Computed values

WTiCN [P-3m1], -0.75% biaxial strain in the (0001) plane by r2SCAN (remark: doubtful: it includes the strain energy of another functional's geometry) → energy relative to the unstrained cell 6.783 meV/atom
β-InSe, -4.5% biaxial strain parallel to (0001) by PET-OMAD-S+D3(BJ) (machine-learned potential) → energy relative to the unstrained cell 31.32 meV/atom, mean in-plane stress, positive in tension -4.423 GPa
TaMo3N4 [P2/m], +1.5% uniaxial strain along [001] by PET-OMAD-S (machine-learned potential) → energy relative to the unstrained cell 3.694 meV/atom, uniaxial stress, positive in tension 8.077 GPa
ordered ZrSe0.5Te1.5 [P3m1, No. 156], +0.5% biaxial strain parallel to (0001) by LDA → energy relative to the unstrained cell 0.548 meV/atom, mean in-plane stress, positive in tension 0.608 GPa
Ca2CdGeO5 [Pmm2, No. 25], [100]–[001] shear strain: +1.5% by LDA → energy relative to the unstrained cell 0.080 meV/atom, shear stress 0.098 GPa
TiPtSiGe [Pmn21], +1% uniaxial strain along [100] by r2SCAN → energy relative to the unstrained cell 0.640 meV/atom, uniaxial stress, positive in tension 1.362 GPa
Sc2GaAlO6 [Cm, No. 8], uniaxial strain ε = -3% along [010] by r2SCAN → energy relative to the unstrained cell 9.767 meV/atom, uniaxial stress, positive in tension -9.694 GPa
LaScBiAlO6 [R3, No. 146], [11-20]–[1-100] shear strain: +3.6% by PET-OMAD-S (machine-learned potential) → energy relative to the unstrained cell 3.544 meV/atom, shear stress 2.181 GPa
ZnAl2P2I2 [C2], -1% biaxial strain in the (001) plane by MACE-MPA-0 (machine-learned potential) → energy relative to the unstrained cell 1.045 meV/atom, mean in-plane stress, positive in tension -0.568 GPa
double perovskite Sr2CuTeO6, +1.6% biaxial strain parallel to (001) by MACE-MPA-0 (machine-learned potential) → energy relative to the unstrained cell 2.028 meV/atom, mean in-plane stress, positive in tension 1.292 GPa
WMo5 [P4/mmm], -0.8% uniaxial strain along [001] by MACE-MPA-0 (machine-learned potential) → energy relative to the unstrained cell 1.345 meV/atom, uniaxial stress, positive in tension -3.407 GPa
cubic SrTiO3 [Pm-3m, No. 221], +0.75% biaxial strain parallel to (111) by PET-OMAD-S (machine-learned potential) → energy relative to the unstrained cell 1.485 meV/atom, mean in-plane stress, positive in tension 2.651 GPa
ordered Mg0.5Zn0.5Se [R3m, No. 160], under uniaxial strain of +3% in the [0001] direction, other dimensions fixed by PET-OMAD-S+D3(BJ) (machine-learned potential) → energy relative to the unstrained cell 6.338 meV/atom, uniaxial stress, positive in tension 2.855 GPa
In3PSb2 [Imm2, No. 44], uniaxial strain ε = -1.5% along [100] by revPBE → energy relative to the unstrained cell 1.665 meV/atom, uniaxial stress, positive in tension -0.923 GPa
CoNi3B2 [Fmm2], -1% uniaxial strain along [001] by PET-OMat-S (machine-learned potential) → energy relative to the unstrained cell 0.970 meV/atom, uniaxial stress, positive in tension -3.537 GPa
GaAlAsSb [P3m1, No. 156], uniaxial strain ε = -1.6% along [0001] by LDA → energy relative to the unstrained cell 2.539 meV/atom, uniaxial stress, positive in tension -2.053 GPa